Simulation summary

Crystal; Space group; Functional; Result
Nb2PdPt3; Pmm2, #25; DFT (r2SCAN); "average Bader charge of Nb 1.40 e; average Bader charge of Pd -0.46 e; average Bader charge of Pt -0.78 e"
K3Mg2HgF9; P-3m1, #164; DFT (r2SCAN); "average Bader charge of K 0.90 e; average Bader charge of Mg 1.79 e; average Bader charge of Hg 1.32 e; average Bader charge of F -0.85 e"